DFT results

Ti2In2AgAl3 in Pmmm, #47; MACE-MPA-0 (machine-learned potential); ΔH_mix relative to Ti2Ag3Al3 (Pmmm) and Ti2In3Al3 (Pmmm) -43.44 meV/atom